Computed values

Q: What does optPBE-vdW give for a (010) slab of Zn5RhY6 (space group Cmmm, orthorhombic) (14.8 Å thick film) (remark: doubtful: it includes the strain energy of another functional's geometry)?
A: The surface energy γ is 1.2 J/m2.

Task: estimate the r2SCAN result for L12 SnNi3 (space group Pm-3m, cubic).
Answer: electronic density of states near the Fermi level (within about 0.2 eV) 0.677 states/eV per atom and mean Fermi speed 1.520 10⁵ m/s

Q: What does r2SCAN give for a (001) slab of KGeTe3 (space group P-1, triclinic) (19.6 Å thick film)?
A: The ionisation energy is 3.7 eV.

Task: estimate the SevenNet-0 (machine-learned potential) result for a (010) slab of BiScSr2O6 (space group P21/c, monoclinic) (5.8 Å thick film).
Answer: surface energy γ 0.9 J/m2

Experiment gives YCuO2 (phase not stated) an optical gap of 3.5 eV.
Task: estimate the HSE06 result for 2H-YCuO2 (space group P63/mmc).
Answer: calculated maximum bandgap in the neighbourhood of the Fermi energy 3.961 eV and calculated HOMO-LUMO gap 3.961 eV

Q: What does r2SCAN give for ordered CdI1.25Br0.75 (space group Pm, monoclinic)?
A: The calculated band-gap energy is 2.8 eV.

Q: What does HSEsol give for a (110) slab of MnMoTa2 (space group P4/mmm, tetragonal) (6.6 Å thick film)?
A: The net magnetization is 0.6 μB/atom.

Q: What does HSE06 give for a (11-20) slab of ZnCuHf (space group P-6m2, hexagonal) (10.7 Å thick film)?
A: The electronic density of states near the Fermi level (within about 0.2 eV) is 0.617 states/eV per atom.

Q: What does optB88-vdW give for Mo substituting for Sn in L12 Pd3Sn (space group Pm-3m) (1 in 8) (remark: doubtful: it includes the strain energy of another functional's geometry)?
A: The substitutional energy is 2.2 eV.

Task: estimate the LDA result for Ca_Y in ScYB4 (space group P6/mmm, hexagonal) (1 in every 9 substituted).
Answer: electronic density of states near the Fermi level (within about 0.4 eV) 0.321 states/eV per atom

Q: What does r2SCAN give for I_Br in SnCs2Br2Cl4 (space group I4/mmm, tetragonal) (1 in every 8 substituted)?
A: The a is 7.670 Å, the c lattice constant is 10.44 Å, the mean dopant–nearest-neighbour distance is 2.818 Å and the per-atom volume change ΔV/V0 is 1.434 %.

Task: estimate the HSE06 result for the (100) surface of GaAl2PSb2 (space group Imm2) (6.3 Å film).
Answer: mean nearest-neighbour (NN) spacing 2.455 Å, film thickness (nucleus to nucleus) 4.798 Å and minimum distance between any two atoms 2.318 Å